Q: What does r²SCAN give for boron phosphide in F-43m, #216 (stretched along [111], otherwise unconstrained)?
A: The smallest boron–phosphorus separation at maximum stress between atoms that were neighbours at zero strain is 1.98 Å and the largest separation of initially neighbouring boron and phosphorus atoms at the highest stress reached is 2.29 Å.